DFT-PBEsol predicts that Si at the Ga position (Si_Ga) (site 6 of 6) in monoclinic Ga6AsSb5 in Cm (1 of 18 replaced) (remark: doubtful) has a substitution energy of 1.0 eV.
DFT-r2SCAN gives Sb at the Se position (Sb_Se) (next to 1 Hg and 3 Mg) in hexagonal HgMgSe2 (mercury magnesium selenide) in P63mc (1 of 16 replaced) a substitution energy of 2.9 eV.
DFT-PBEsol gives the (11-20) facet of hexagonal zinc monoselenide (slab thickness = 7.9 Å) a mean distance to the nearest neighbour of 2.387 Å, a distance between the film's outermost nuclei of 6.308 Å and a shortest distance between two atoms of 2.366 Å.
DFT-PBEsol predicts that Bi at the Sn position (Bi_Sn) in rhombohedral SnPb3Te4 (tin lead telluride) in R3m (1 of 4 replaced) has a substitution energy of 0.6 eV.